## tetragonal Ag2Cu7(110) [I4/mmm], 7.7 Å film
DFT-r2SCAN results
work function: 4.50 eV

## tetragonal Cs2MgCl4(100) [I4/mmm], 12.6 Å film
DFT (LDA) results
valence band maximum below the vacuum level: 5.86 eV

## Ti4TaAl5 [P4/mmm], (110) surface, 5.9 Å film
r2SCAN+SOC results
remark: doubtful: it includes the strain energy of another functional's geometry
surface energy σ: 1.91 J/m2

## tetragonal BeTl2SiTe4(100) [I-42m], 12.5 Å film
DFT-HSE06 results
valence band maximum below the vacuum level: 5.78 eV

## monoclinic Y8C4Bi [C2/m]
PET-OMat-S (machine-learned potential) results
compression modulus: 73 GPa

## SrHOBr [P63mc]
r2SCAN+D3(BJ) results
formation energy from the elements: -2.30 eV per atom

## Chevrel-phase Mo3S4, C_{S} (4-fold site), 1 in 16
DFT-r2SCAN results
substitution energy: 3.05 eV

## cubic La6Al2O [Fm-3m], neutral Vac_{Al}, 36-atom cell, from the pure elements
DFT-PBEsol results
remark: doubtful
E_f: 2.46 eV